Simulation summary

Compound, Case, Functional, Remark, Result
monoclinic HfO2(001) film on an amorphous SiO2 substrate, O atom (bonded to 1 Si at 1.61 Å and 2 Hf at 2.25 to 2.31 Å; 4.6 Å from the defect's centre; 0.2 Å into the monoclinic HfO2 from the interface) at an O vacancy with 2 La in place of 2 Hf beside it (charge -1; spin moment 1 μB; 0.9 Å into the monoclinic HfO2 from the interface) in a stack, PBEsol ΔSCF on HSE06 geometries, atoms' shifts narrowly missed their lab check; one small model of the interface; includes a wider rearrangement of the stack, initial-state part of the O 1s shift (relative to the same atom without the defect) -0.14 eV; final-state (screening) part of the O 1s shift (relative to the same atom without the defect) -0.03 eV
hexagonal La2O3 with a bare (0001) surface, "surface O atom (bonded to 6 La; 2.0 Å below the adsorbate-free surface's top heavy atom) beside the adsorbed product of the step MoO2Cl2 → MoO2Cl* + Cl*, areal coverage of 0.83 per square nanometer", r²SCAN ΔSCF on r²SCAN+rVV10 geometries, "its lab check passed, but had no case like this; the substrate's O line converged slowly; the product may have lower forms", initial-state part of the O 1s shift (relative to the substrate's own line) -0.13 eV
hydroxyl-covered monoclinic HfO2(-111) with OH densities of 2.3 nm⁻² (terminal) and 2.3 nm⁻² (bridging), "O atom (bonded to Mo) of intact adsorbed MoOCl4, areal coverage of 0.76 per square nanometer", r²SCAN ΔSCF on r²SCAN+rVV10 geometries, "not checked against measurements; partly dissociated, with a bond stretched by over 18%; a bond of the surface opens", initial-state part of the O 1s shift (relative to O bonded to Mo in gaseous MoOCl4) -0.97 eV
"Ge(100)-p(2×2) (clean, buckled dimers)", "O atom (in C5MoO5; bonded to C; one of 5 alike) of reacted Mo(CO)6 (split into C5MoO5 (on Ge) and CO (on Ge)), areal coverage of 0.78 per square nanometer", r²SCAN ΔSCF on r²SCAN+rVV10 geometries, not checked against measurements; other products may be lower, initial-state part of the O 1s shift (relative to O bonded to C in gaseous hexacarbonylmolybdenum) -0.17 eV
α-cristobalite SiO2(101) with 4.9 single silanols per nm², "O atom (bonded to O and Si of the surface) of adsorbed atomic O, coverage 0.61 per nm²", r²SCAN ΔSCF on r²SCAN+rVV10 geometries, "not checked against measurements; at best metastable, as a reacted form is lower; a bond of the surface opens", initial-state part of the O 1s shift (relative to O bonded to 2 H in gaseous H2O) 1.82 eV
"hydroxylated α-Al2O3(0001), with 15.3 bridging OH per nm²", "O atom (in C2H6AlO3; bonded to 2 O) of the adsorbed product of the step O-AlMe2* + O3 → O-AlMe(OOOMe)* (earlier: AlMe3 monomer binds at O-H and loses Me as CH4), coverage 0.73 per nm²", r²SCAN ΔSCF on r²SCAN+rVV10 geometries, not checked against measurements; the product may have lower forms, initial-state part of the O 1s shift (relative to O bonded to 2 O in gaseous O3) -6.43 eV
SiO2 on 4H-SiC(11-20), O atom (bonded to 3 Si at 1.81 to 1.85 Å; 4.5 Å from the defect's centre; 0.5 Å into the amorphous SiO2 from the interface) at an O vacancy (charge +1; spin moment 1 μB; 0.6 Å into the amorphous SiO2 from the interface) in a stack, PBEsol ΔSCF on HSE06 geometries, atoms' shifts narrowly missed their lab check; one small model of the interface, initial-state part of the O 1s shift (relative to the same atom without the defect) 2.34 eV; final-state (screening) part of the O 1s shift (relative to the same atom without the defect) -0.33 eV
"Si(100)-(2×1) with every dimer capped by one OH and one H, the OH groups aligned on one side of the row", "O atom (bonded to Mo; one of 2 alike) of intact adsorbed MoO2Cl2, areal coverage of 0.85 per square nanometer", r²SCAN ΔSCF on r²SCAN+rVV10 geometries, "not checked against measurements; at best metastable, as a reacted form is lower", initial-state part of the O 1s shift (relative to O bonded to Mo in gaseous MoO2Cl2) -0.62 eV
"Si0.5Ge0.5(100)-(2×1), with one H on each dimer atom", "O atom (in O3Ru; bonded to Ru; one of 2 alike) of reacted RuO4 (split into O3Ru (on Ge and Si) and O (on Si)), coverage 0.82 per nm²", r²SCAN ΔSCF on r²SCAN+rVV10 geometries, not checked against measurements; one random arrangement of the alloy; other products may be lower, initial-state part of the O 1s shift (relative to O bonded to Ru in gaseous RuO4) -1.26 eV
bare amorphous InGaZnO4, "O atom (in HO2; bonded to H and O, and to Zn of the surface) of reacted H2O2 (split into HO2 (on Zn) and H (on O)), coverage 0.86 per nm²", r²SCAN ΔSCF on r²SCAN+rVV10 geometries, "not checked against measurements; one small patch, and a learned potential made the glass; other products may be lower", initial-state part of the O 1s shift (relative to O bonded to H and O in gaseous H2O2) 1.64 eV
clean InP(110) surface, "O atom (bonded to H and C) of intact adsorbed acetic acid, areal coverage of 0.68 per square nanometer", r²SCAN ΔSCF on r²SCAN+rVV10 geometries, not checked against measurements, initial-state part of the O 1s shift (relative to O bonded to H and C in gaseous AcOH) 0.92 eV
bare Rh(111), "O atom (bonded to C and Si) of intact adsorbed Si(OEt)4, coverage 1.01 per nm²", r²SCAN ΔSCF on r²SCAN+rVV10 geometries, not checked against measurements, "initial-state part of the O 1s shift (relative to O bonded to C and Si in gaseous Si(OEt)4, after adding the adsorbate-free surface's work function) 2.46 eV"
bare MgO(100), "O atom (bonded to C, and to Mg of the surface; accepting an H bond from O) of intact adsorbed acetylacetone (enol), coverage 0.71 per nm²", r²SCAN ΔSCF on r²SCAN+rVV10 geometries, "not checked against measurements; at best metastable, as a reacted form is lower", initial-state part of the O 1s shift (relative to O bonded to C in gaseous Hacac) 0.85 eV